Computed values

* rhombohedral Ga2O3 (space group R-3c), corundum prototype, [0001] tensile test, uniaxial stress state: RPBE tensile stress (true) at 1% extension 2.60 GPa, tensile stress (true) at 2.5% extension 6.48 GPa, tensile stress (true) at 5% extension 12.9 GPa, tensile stress (true) at 7.5% extension 19.0 GPa, tensile stress (true) at 10% extension 24.8 GPa
* cubic Ru (space group Fm-3m), under uniaxial strain perpendicular to (100), in-plane lattice parameters fixed: RPBE (remark: past the first instability in r2SCAN) tensile stress (true) at 9% extension 30.9 GPa, tensile stress (true) at 12% extension 37.5 GPa, tensile stress (true) at 15% extension 42.7 GPa, tensile stress (true) at 18% extension 46.4 GPa, tensile stress (true) at 21% extension 48.7 GPa, tensile stress (true) at 24% extension 49.7 GPa
* cubic BaSnO3 (space group Pm-3m), cubic perovskite phase, loaded in tension along [100] under uniaxial-stress conditions: PBEsol tensile stress (true) at 1% extension 2.33 GPa, tensile stress (true) at 2.5% extension 5.44 GPa, tensile stress (true) at 5% extension 9.69 GPa
* cubic PtAl2 (space group Fm-3m), fluorite structure, [111] tension superimposed on a constant hydrostatic tension of 2 GPa, other stress components relaxed, stress and strain relative to the hydrostatic state: PBEsol (remark: past the first instability in r2SCAN) tensile stress (true) at 32.5% extension 15.5 GPa, tensile stress (true) at 35% extension 15.1 GPa